Ga2Al5As2Sb5 (R3m, no. 160) by GGA-PBEsol -> elastic stiffness coefficient c33 113.0 GPa, elastic stiffness coefficient c44 27.99 GPa, Poisson's ratio (Hill) 0.265, Vickers hardness HV from an empirical formula 4.813 GPa, aggregate compressional wave velocity VP 4.698 km s⁻¹, isotropic aggregate VS 2.657 km s⁻¹
HfZrTiTe6 (P312, no. 149) by rVV10 -> elastic stiffness coefficient c33 44.83 GPa, elastic stiffness coefficient c44 14.48 GPa, Poisson's ratio (Hill) 0.244
Sr4SnP (P4/mmm, no. 123) by GGA-PBEsol -> elastic stiffness coefficient c33 69.72 GPa, elastic stiffness coefficient c44 11.66 GPa, free-carrier plasma energy averaged over all directions 2.201 eV, ħω_p,ab 2.076 eV, Drude plasma energy ħω_p along the c axis 2.433 eV, directionally averaged resistivity–mean free path product 38.16 10⁻¹⁶ Ω m²
CsClF (I4/mmm, no. 139) by GGA-PBEsol -> elastic stiffness coefficient c33 51.67 GPa, elastic stiffness coefficient c44 5.11 GPa, Poisson's ratio (Hill) 0.321, aggregate compressional wave velocity VP 2.881 km s⁻¹, isotropic aggregate VS 1.478 km s⁻¹, θD^el 162.6 K
ZrTi2S3Se3 (P3m1, no. 156) by rVV10 -> elastic stiffness coefficient c33 45.66 GPa, elastic stiffness coefficient c44 12.07 GPa, Poisson's ratio (Hill) 0.243
Sr3Ti2ZrO9 (P-3m1, no. 164) by GGA-PBEsol -> elastic stiffness coefficient c33 291.1 GPa, elastic stiffness coefficient c44 115.6 GPa, Poisson's ratio (Hill) 0.252, aggregate compressional wave velocity VP 7.747 km s⁻¹, isotropic aggregate VS 4.462 km s⁻¹, θD^el 635.5 K
AgCuZnSiTe4 (I-4, no. 82) by GGA-PBEsol -> elastic stiffness coefficient c33 72.99 GPa, elastic stiffness coefficient c44 28.95 GPa, ω_max(Γ) of the simulation cell 321.8 cm-1, Poisson's ratio (Hill) 0.325, aggregate compressional wave velocity VP 3.775 km s⁻¹, isotropic aggregate VS 1.924 km s⁻¹
MoTaSnSe6 (P3m1, no. 156) by rVV10 -> elastic stiffness coefficient c33 47.40 GPa, elastic stiffness coefficient c44 12.60 GPa, Poisson's ratio (Hill) 0.261
MgRh2NiC (P4/mmm) by GGA-PBEsol -> elastic stiffness coefficient c33 350.5 GPa, elastic stiffness coefficient c44 77.09 GPa, Poisson's ratio (Hill) 0.295, aggregate compressional wave velocity VP 6.541 km s⁻¹, isotropic aggregate VS 3.524 km s⁻¹, θD^el 509.2 K
ordered InP0.2As0.4Sb0.4 (R3m, no. 160) by GGA-PBEsol -> elastic stiffness coefficient c33 95.68 GPa, elastic stiffness coefficient c44 21.08 GPa, Poisson's ratio (Hill) 0.300, Vickers hardness HV from an empirical formula 3.544 GPa, aggregate compressional wave velocity VP 3.862 km s⁻¹, isotropic aggregate VS 2.065 km s⁻¹
SrAg2SnSi (I4mm, no. 107) by r²SCAN -> elastic stiffness coefficient c33 106.7 GPa, elastic stiffness coefficient c44 35.79 GPa, Poisson's ratio (Hill) 0.291, aggregate compressional wave velocity VP 4.085 km s⁻¹, isotropic aggregate VS 2.216 km s⁻¹, θD^el 259.6 K
Sc2Co3Ga (R-3m, no. 166) by HSE -> elastic stiffness coefficient c33 267.6 GPa, elastic stiffness coefficient c44 40.37 GPa, Poisson's ratio (Hill) 0.340, aggregate compressional wave velocity VP 5.706 km s⁻¹, isotropic aggregate VS 2.807 km s⁻¹, θD^el 390.7 K